Calculated properties

| Crystal | Symmetry | Method | Volume [Å³ per atom] |
|---|---|---|---|
| CaIrB | Pnma | r2SCAN meta-GGA | 19 |